Ra2ZnTeO6 in Fm-3m
functional: r2SCAN
electron band mass: 0.20 m₀

TiWB2 in Amm2
functional: r2SCAN
electron-phonon resistivity at 300 K: 12.5 μΩ-cm

BaMgAsBr in P4/nmm, (110)-plane biaxial strain: +2%
functional: LDA
remark: doubtful
mean electronic dielectric constant ε_∞: 7.374
directionally averaged long-wavelength refractive index: 2.716

Zr2RuSi2 in P4/mbm
functional: mBEEF
average volume per atom: 16.4 Å³/atom